With r2SCAN+rVV10 on rev-vdW-DF2 geometries, we obtain for an ordered monolayer of the carboxylic acid C7HF5O2 (R-COOH → RCOO* + ½ H2, R = pentafluorophenyl) on pristine Ta(110) (molecular coverage 4.35 nm⁻², 2 per periodic cell) (remark: not checked against measurements) a work function of the uncoated surface of 5.01 eV.
With r2SCAN+rVV10, we obtain for the etch step (*Si)3Si(OH) + HF(g) + H2O(g) → (*Si)2SiF(OH) + *SiH + H2O(g) (HF breaking the Si-Si back bond, with H2O as the proton's relay) on slab of Si(111) in which every first-layer atom is bonded to one OH (lateral cell size: 1.15 nm²) a zero-point correction to the activation barrier (from the adsorbed state) of -0.10 eV, a zero-point correction to the transition-state energy (relative to the separated reactants) of 0.08 eV, a zero-point correction to the co-adsorption energy of both molecules before reaction of 0.18 eV and a zero-point correction to the reaction energy (from the separated reactants to the separated products) of 0.05 eV.
With ωB97M-V//r2SCAN+rVV10, we obtain for the ligand transfer F* + SiCl3(CH3) → Cl* + SiFCl2(CH3), which hands Cl to a top Mg atom (originally bonded to 5 F) on (110) MgF2 surface (in-plane supercell area: 1.58 nm2) (remark: r2SCAN+rVV10 missed its lab check on barriers; a more strongly bound state lies off this path) an overall barrier (largest rise from any state to a later one, desorption included) of 0.82 eV.
Calculations on an isolated MgO(100) slab of 7 cation planes built from the B1 (Fm-3m) phase (3×3, bare, 1 Ba for Mg per cell (79 Å²), dopants in the cation layer just beneath the outermost one) with r2SCAN+rVV10 (remark: this method missed its lab check) yield a segregation energy from the film's middle (negative if favorable) of -0.486 eV per Ba.
Calculations on the etch step (*O)2SiF(OH) + HF(g) + HF(g) → (*O)2SiF2 + HF(g) + H2O(g) (HF replacing OH, with a second HF as the proton's relay) on α-quartz SiO2(0001) with 9.7 geminal silanols per nm² (1.44 nm² cell) with HSE06-D3(BJ)//r2SCAN+rVV10 yield a calculated gap of the thin slab with its surface states (before the step) of 7.45 eV, a highest occupied level of the slab (before the step, relative to vacuum) of -9.12 eV, a lowest unoccupied level of the slab (before the step, relative to vacuum) of -1.67 eV, a calculated gap of the thin slab with its surface states (after the step, with any gaseous product gone) of 7.41 eV, a highest occupied level of the slab (after the step, with any gaseous product gone, relative to vacuum) of -9.10 eV and a lowest unoccupied level of the slab (after the step, with any gaseous product gone, relative to vacuum) of -1.70 eV.
Calculations on Si–H bond cleavage in the silicon cluster model SiH(SiH3)(OH)-H by OH⁻ in aqueous solution (3 additional explicit H₂O, etchant at 1 mol L⁻¹, associative reaction path) with LC-ωPBE-D3(BJ)/SMD//B3LYP-D4 (remark: this method missed its lab check; in ωB97M-V/SMD it lies below a neighboring minimum, so is no barrier from that side) yield a Gibbs energy of the third transition state relative to the separated reactants (H transfer, 25 °C) of 18.1 kJ/mol.
Calculations on an H atom (neighbours Ga at 1.67 Å (which has 3 O), Zn at 1.69 Å (3 O); nearest O at 2.55 and 2.55 Å) at interstitial H (charge -1; as H on metal; nearest metals Ga at 1.7 Å, Zn at 1.7 Å, Ga at 2.5 Å, In at 3.5 Å and In at 3.6 Å) in amorphous InGaZnO_x (In/Ga/Zn molar ratio 2/3/1) with DFT-r2SCAN (remark: such values missed their lab check, which had only other elements; a learned potential made the glass; usually not the lowest form at this charge; includes a lasting rearrangement of the glass) yield a quadrupole coupling C_Q of ²H of 0.080 MHz and a field-gradient asymmetry η of 0.27.
Calculations on an O atom (bonded to H and C, and to In of the surface; donating an H bond to O) of intact adsorbed hexafluoroacetylacetone (enol) on pristine bixbyite-type In2O3(111) (at a coverage of 0.56/nm²) with r2SCAN+rVV10 yield a bond length O-H of 1.03 Å, a bond length O-C of 1.45 Å, a bond length O-In (to the surface) of 2.22 Å, a hydrogen-bond length from H to its acceptor (donated to O) of 1.52 Å and a height above the adsorbate-free surface's top heavy atom of 1.0 Å.
Calculations on the ligand transfer F* + SOCl2 → Cl* + SOFCl, which hands Cl to a top Si atom (originally bonded to 3 N and 1 F) on (0001) surface of β-Si3N4 covered with 6.0 F/nm² and 6.0 NH/nm² (in-plane supercell area: 1.50 nm2) with transition-state theory on HSE06-D3(BJ)//r2SCAN+rVV10 (remark: r2SCAN+rVV10 missed its lab check on barriers; a lower path may exist) yield a log10 of the rate of crossing the barrier in s⁻¹ (from the gas at 1 Torr, per free site, 150 °C) of -28.4, a log10 of the rate of crossing the barrier in s⁻¹ (from the gas at 1 Torr, per free site, 250 °C) of -22.8, a log10 of the rate of crossing the barrier in s⁻¹ (from the gas at 1 Torr, per free site, 350 °C) of -19.1, a log10 of the rate constant of crossing the barrier in s⁻¹ (from the adsorbed state, 150 °C) of -22.1, a log10 of the rate constant of crossing the barrier in s⁻¹ (from the adsorbed state, 250 °C) of -15.6 and a log10 of the rate constant of crossing the barrier in s⁻¹ (from the adsorbed state, 350 °C) of -11.2.
With PBEsol ΔSCF on r2SCAN+rVV10 geometries, we obtain for an N atom (in C4H12N2Sn; bonded to 2 C and Sn; accepting an H bond from O) of the adsorbed product of the step O-H* + O-Sn(NMe2)3* → (O)2Sn(NMe2)2* + HNMe2 (earlier: Sn(NMe2)4 binds at O-H and loses NMe2 as HNMe2) on hydroxylated rutile SnO2(110) with terminal OH groups at 4.7 per nm² and bridging OH groups at 4.7 per nm² (at a coverage of 0.78/nm²) (remark: not checked against measurements; the product may have lower forms) a core-level N 1s binding-energy shift (relative to N bonded to 2 C and Sn in gaseous Sn(NMe2)4) of 0.69 eV.
With DD-RSH-CAM, we obtain for Bi_{S} in sphalerite (zinc sulfide) (remark: this method missed its lab check on levels) a zero phonon line (hole capture at charge -1) of 2.25 eV, a relaxation energy (hole capture at charge -1) of 0.43 eV, a mean phonon energy (hole capture at charge -1) of 28 meV, a lower bound on the Huang Rhys factor (hole capture at charge -1) of 15.1, a classical barrier to nonradiative capture (hole capture at charge -1) of 1.94 eV and an emission peak if radiative (hole capture at charge -1) of 1.82 eV.
Calculations on the antipolar Pbca phase of Hf0.5Zr0.5O2 with Al substituted on 12.5% of the cation sites and 3.12% of the O sites vacant for charge compensation (Hf14Zr14Al4O62 SQS supercell, one configuration, matched to the polar phase's (001) plane at -2% biaxial strain, own lowest-energy orientation) with r2SCAN+rVV10 yield an effective coordination number of Al of 5.3, a mean bond length of Al of 1.933 Å, an effective coordination number of Hf of 6.4, a mean bond length of Hf of 2.115 Å, an effective coordination number of Zr of 6.7 and a mean bond length of Zr of 2.141 Å.
With DFT-r2SCAN, we obtain for an O atom (neighbours Ga at 1.91 Å (which has 4 O), Zn at 1.96 Å (3 O), Zn at 2.07 Å (4 O), Zn at 2.14 Å (4 O); 3.06 Å from the defect) at an O vacancy with one H 2.2 Å away (charge -1; as H on metal; the missing O was bonded to 1 Ga and 3 Zn; the metals nearest to the vacant site are Ga at 1.5 Å, Zn at 1.7 Å, Zn at 1.8 Å, Zn at 2.0 Å and Ga at 3.3 Å) in amorphous Ga-Zn oxide (Ga:Zn = 1:1) (remark: such values missed their lab check; a learned potential made the glass; metals trap two of the electrons) a quadrupole coupling C_Q of ¹⁷O of 1.74 MHz and a field-gradient asymmetry η of 0.36.
Calculations on the C_{Al}–Hf_{Al} complex in corundum (alumina) (charge +1, spin 1/2, about C3 symmetry, nucleus: O with 4 Al at 1.84 to 2.00 Å, 3.86 Å from the atom with the most spin, mean of 3 alike) with DFT-HSE06 (remark: this charge is never the stable one) yield a net p spin on the atom (in its PAW sphere) of 0.003 electrons.
With RPBE ΔSCF on r2SCAN+rVV10 geometries, we obtain for a surface Pd atom (bonded to 9 Pd, and to 2 C of the adsorbate; 0.4 Å above the adsorbate-free surface's top heavy atom) beside reacted Mo(CO)6 (split into C5MoO5 (on Pd) and CO (on Pd)) on pristine Pd(111) (at a coverage of 0.95/nm²) (remark: its lab check passed, but had no case like this; other products may be lower) a core-level Pd 3d5/2 binding energy (from the Fermi level, calibrated to one measured line) of 335.60 eV and a core-level Pd 3d5/2 binding-energy shift (relative to the substrate's own line) of 0.51 eV.
Calculations on an In atom (bonded to 6 O; 3.66 Å from the defect) at an O vacancy (charge 0; the missing O was bonded to 4 Zn; nearest metals Zn at 1.6 Å, Zn at 1.7 Å, Zn at 1.8 Å, Zn at 2.4 Å and Zn at 3.4 Å) in amorphous oxide of In and Zn in the atomic ratio 1:2 with DFT-r2SCAN (remark: not checked against measurements; a learned potential made the glass; with the core hole its sign may differ) yield an initial-state In 1s binding-energy shift (relative to its element's mean in the defect-free film) of 0.00 eV and an initial-state In 1s binding-energy shift (relative to the same atom without the defect) of -0.05 eV.
Calculations on the oxidation by aqueous ClO⁻ of the Si-Si bond at a (100)-like SiH(OH)-Si edge site of the H-terminated Si10 cage model of silicon (extra explicit H2O: 3, etchant: 1 mol/L, path: alternative to lowest found, mechanism: multistep oxidation) with LC-ωPBE-D3(BJ)/SMD//B3LYP-D4 (remark: this method missed its lab check; only the oxidant's O transfer was searched, and its Cl transfer may be much faster) yield a Gibbs energy barrier at 25 °C (largest rise from the reactants or any minimum reached first) of 86.6 kJ/mol.
With r2SCAN+rVV10, we obtain for m-WO3(001), initially bare, θ(HBr) = 0.9 nm⁻² (in-plane supercell area: 1.08 nm2) a mean Bader charge before the modification (surface W bonded to 1 Br of the added atoms) of 3.13 e, a mean Bader charge after the modification (surface W bonded to 1 Br of the added atoms) of 3.10 e, a mean length of the intact back bonds to O before the modification (surface W bonded to 1 Br of the added atoms) of 1.851 Å and a mean length of the intact back bonds to O after the modification (surface W bonded to 1 Br of the added atoms) of 1.879 Å.
Calculations on the WOF2(OH)3²⁻ ion in water solution (octahedral, S = 1/2) with ωB97M-V/SMD//B3LYP-D4 with no outer waters yield a lowest Wiberg bond order from W to F of 0.38, a highest Wiberg bond order from W to F of 0.47, a Wiberg bond order from W to oxo of 1.61, a lowest Wiberg bond order from W to hydroxide of 0.59 and a highest Wiberg bond order from W to hydroxide of 0.66.
Calculations on a Ga atom (bonded to 4 O; to 5 O without the defect; 3.21 Å from the defect) at an O vacancy (charge 0; the missing O was bonded to 1 In, 1 Ga and 1 Zn; nearest metals In at 2.3 Å, Zn at 2.3 Å, Ga at 2.6 Å, Ga at 2.6 Å and Zn at 3.2 Å) in amorphous In-Ga-Zn oxide (In:Ga:Zn = 1:4:1) with HSE06 on r2SCAN geometries (remark: such values missed their lab check; a learned potential made the glass; it may ionize in a larger cell; includes a lasting rearrangement of the glass) yield a quadrupole coupling C_Q of ⁷¹Ga of -19.6 MHz.
Calculations on F interstitial in amorphous Ga-Zn-O (Ga:Zn = 1:5) (site where it relaxes to a fluoride ion in the -1 charge state, d(F–Ga) = 2.00 Å, d(F–Zn) = 2.04, 2.30 Å, EF = EC, μ_F = ½E(F2)) with DD-PBE0 (remark: a learned potential made the glass; not checked against measurements; one site in one model) yield a formation energy (charge -1) of -4.18 eV.
Calculations on an O atom (neighbours Ga at 1.82 Å (which has 4 O), Ga at 1.93 Å (4 O), In at 2.08 Å (5 O); 2.7 Å from the defect) at an O vacancy (charge +2; the missing O was bonded to 2 In and 1 Ga; nearest metals In at 2.0 Å, In at 2.4 Å, Ga at 2.6 Å, Ga at 3.0 Å and Ga at 3.4 Å) in amorphous InGaZnO_x (In/Ga/Zn molar ratio 3/2/1) (broadening width 1 eV, energies corrected to reproduce the experimental peak in ZnO) with r2SCAN with half a core hole (remark: such values missed their lab check; a learned potential made the glass) yield an onset of the O K-edge absorption (where the cross-section reaches 0.25 Mb) of 532.63 eV, a centroid of the O K-edge absorption (over 528 to 548 eV) of 538.89 eV, a peak energy of the O K-edge absorption (1st of 2 peaks) of 535.0 eV and a peak energy of the O K-edge absorption (2nd of 2 peaks) of 536.9 eV.
With HISS, we obtain for interstitial H near the interface of amorphous HfO2 on amorphous In2O3 (0.6 Å into the amorphous In2O3 from interface 1, bonded to 1 O at charge +1, bonded to 2 Hf + 1 In at charge -1) (remark: one site in one model; one charge is only metastable; its depth differs with its charge; the same calculation in HSE06 missed its lab check) a transition level above valence band of amorphous In2O3 (+1/0) of 6.15 eV and a transition level above valence band of amorphous In2O3 (+1/-1) of 3.73 eV.
Calculations on CH3OH(ads) on I-precovered Mo(110) with an I areal density of 5.3 × 10^14 cm⁻² (periodic surface cell of 1.12 square nanometres) with RPBE//rev-vdW-DF2 (remark: the same calculation in rev-vdW-DF2 missed its lab check on clean surfaces; the layer rearranges into a higher form than its reference, and a lower one may exist) yield an adsorption energy (negative if bound) of 0.10 eV and a change in adsorption energy from the clean surface (positive if weaker) of 0.38 eV.
With G0W0@ωB97X-D3(BJ)//ωB97X-D3(BJ), we obtain for gaseous Si(NMe2)2(NEtMe) (name: bis(dimethylamido)(ethylmethylamido)silicon) (remark: not checked against measurements) a binding energy of occupied level 13 (counted from the highest, with levels of like energy grouped) of 14.2 eV, a binding energy of occupied level 14 (counted from the highest, with levels of like energy grouped) of 14.8 eV, a binding energy of occupied level 15 (counted from the highest, with levels of like energy grouped) of 15.2 eV, a binding energy of occupied level 16 (counted from the highest, with levels of like energy grouped) of 15.3 eV, a binding energy of occupied level 17 (counted from the highest, with levels of like energy grouped) of 15.8 eV and a binding energy of occupied level 18 (counted from the highest, with levels of like energy grouped) of 16.2 eV.
Calculations on an O atom (bonded to 3 In and 1 Zn; 3.98 Å from the defect) at interstitial H (charge +1; as a hydroxyl; nearest metals Zn at 2.5 Å, In at 2.6 Å, In at 2.6 Å, In at 3.0 Å and Zn at 3.2 Å) in amorphous oxide of In and Zn in the atomic ratio 5:1 with LAK on r2SCAN geometries (remark: such values missed their lab check; a learned potential made the glass) yield a quadrupole coupling C_Q of ¹⁷O of -1.91 MHz.
Calculations on interstitial O near the interface of amorphous Al2O3 on amorphous In3GaZn2O8 (2.6 Å into the amorphous In3GaZn2O8 from interface 2, bonded to 1 O + 1 Zn at charge +1, bonded to 1 Ga + 1 In + 1 Zn at charge -2) with DFT-HSE06 (remark: one site in one model; a metastable level; the glass itself may hold the carrier; its depth differs with its charge; this method missed its lab check; includes rebonding) yield a mass-weighted displacement ΔQ between the charge states (0/-1) of 14.5 amu^½ Å.
Calculations on N at a vacancy of Cu near Cu on Al's site in Al3Cu2 in P-3m1, #164 (replacing one 1a Al atom) with DFT-r2SCAN (remark: not checked against measurements; may depend on the cell's size) yield a formation energy relative to that of interstitial N next to a vacancy of Al, vacancy on the 1a Al site of -1.24 eV.
Calculations on the etch step (*Ge)2(*GeH)Ge(OH) + H2O(g) + H2O(g) → (*Ge)(*GeH)Ge(OH)2 + *GeH + H2O(g) (H2O breaking the Ge-Ge back bond, with a second H2O as the proton's relay) on Ge(100)-(2×1), with one OH and one H on each dimer, and every OH on the same side of the row (at the Ge that starts bonded to O at 1.80, Ge at 2.44, Ge at 2.45 and Ge at 2.52 Å, whose 2.45 Å bond breaks, 1.28 nm² cell) with HSE06-D3(BJ)//r2SCAN+rVV10 with a ωB97M-V cluster correction (remark: r2SCAN+rVV10 missed its lab check on barriers) yield an activation barrier (from the adsorbed state) of 2.23 eV, a transition-state energy (relative to the separated reactants) of 0.92 eV and a reverse barrier (from the adsorbed products) of 1.12 eV.
Calculations on the N_{O}–N_{O} complex in o-hafnium oxide in Pca2_1, #29 (charge +3, spin 1/2, on the O site with 3 Hf at a mean 2.10 Å and the O site with 4 Hf at a mean 2.18 Å, about C1 symmetry, nucleus: N with 1 N at 1.17 Å and 2 Hf at 2.21 to 2.24 Å, part of the defect, 1.17 Å from the atom with the most spin) with DD-PBE0 on HSE06 geometries (remark: the electron may be partly the host's own) yield an isotropic ¹⁴N hyperfine coupling a of -0.53 MHz, an axial ¹⁴N hyperfine coupling b (A∥ = a + 2b) of 18.8 MHz, a quadrupole coupling eQVzz/h of ¹⁴N of 4.61 MHz and a net spin on the atom (in its Voronoi cell) of 0.314 electrons.
With HSE06 on r2SCAN geometries, we obtain for an O atom (bonded to 2 Ga and 1 Zn; 2.62 Å from the defect) at interstitial H (charge -1; as H on metal; nearest metals Ga at 1.5 Å, Ga at 2.7 Å, Ga at 2.8 Å, Ga at 3.2 Å and Zn at 3.3 Å) in InGaZnO4 in a low-density amorphous state at 5.53 g/cm³ (remark: such values missed their lab check; a learned potential made the glass; usually not the lowest form at this charge; includes a lasting rearrangement of the glass) a quadrupole coupling C_Q of ¹⁷O of -5.16 MHz.
Calculations on Cd migration by the vacancy mechanism in Ti2AlN in P63/mmc (on Al's site, paired with a vacancy of Al) with PBEsol on r2SCAN geometries (remark: not checked against measurements; activation energies built on it missed their lab check) yield a migration barrier (within the (001) plane) of 0.75 eV and a top of the highest hop in which the guest moves (above the lowest guest-vacancy pair) of 0.66 eV.